Calculated properties

Within PBEsol on HSE06 geometries, a complex of a substitutional Ti impurity at the Ga site and a substitutional Li impurity at the Ga site in β-Ga2O3 (charge +2, spin 3/2, on the Ga site with 4 O at a mean 1.84 Å and the Ga site with 6 O at a mean 2.00 Å, about Cs symmetry, nucleus: Ga with 6 O at 1.93 to 2.06 Å, 4.4 Å from the atom with the most spin, mean of 2 alike) (remark: the ground state is unsure; the isotropic part lacks core polarization) is found to have an isotropic hyperfine parameter a(⁶⁹Ga) of -19.4 MHz and an axial hyperfine coupling constant b of ⁶⁹Ga (with A∥ = a + 2b) of -0.19 MHz. Interstitial Rh in wurtzite GaN [P63mc] (charge 0, spin 1/2, about C1 symmetry, nucleus: Ga with 4 N at 1.91 to 1.95 Å, 4.16 Å from the atom with the most spin) was studied in HSE06 hybrid DFT (remark: the isotropic part lacks core polarization), where its isotropic hyperfine parameter a(⁶⁹Ga) equals 65.9 MHz and its axial hyperfine coupling constant b of ⁶⁹Ga (with A∥ = a + 2b) equals 5.01 MHz.